First-principles data

We ran r2SCAN with semicore states on a Zn atom (bonded to 5 O at 1.98 to 2.25 Å) in amorphous InGaZnO4 (cooled at 3 K/ps) (defect-free, quenched sample 7) (remark: such values missed their lab check; a learned potential made the glass) and found that its zinc-67 quadrupolar coupling C_Q is 14.7 MHz.
When an O atom (in C4H10AlO; bonded to C and Al, and to Al of the surface) of reacted AlMe2(OiPr) (split into C4H10AlO (on Al and O) and CH3 (on Al)) on clean α-Al$_2$O$_3$(0001) slab (surface coverage 0.73 nm⁻²) is calculated with HSE06 ΔSCF on r2SCAN+rVV10 geometries (remark: its lab check passed, but had no case like this; other products may be lower), the O 1s XPS binding energy referred to the vacuum level of the surface before adsorption and calibrated to a single measured peak is 537.51 eV and the O 1s BE shift from the substrate signal is 2.28 eV.